Within r2SCAN, trigonal CsSc$_2$ThAsTe$_3$ (space group P$\bar{3}$m1, no. 164) is found to have a shear modulus G of 26 GPa and an elastic modulus of 65 GPa.